Calculated properties

| crystal | system | method | remark | adsorption energy, with more negative values meaning stronger binding [eV] |
|---|---|---|---|---|
| BH3 adsorbed on Ir(211) precovered with 1.6 acac per nm² | 1.82 nm² cell, acac: acetylacetonate | r2SCAN+rVV10//rev-vdW-DF2 | the same calculation in rev-vdW-DF2 missed its lab check on clean surfaces; a bond is so stretched that an adsorbate may be little more than its pieces; an adsorbed state may be short-lived; the layer has a lower arrangement that the search missed; the search may have missed a lower arrangement of the layer | -2.20 |